Simulation summary

Hf2GeAs3 [No. 115] was studied in r2SCAN+rVV10, where its magnetic moment per atom equals 0.00 μ_B/atom.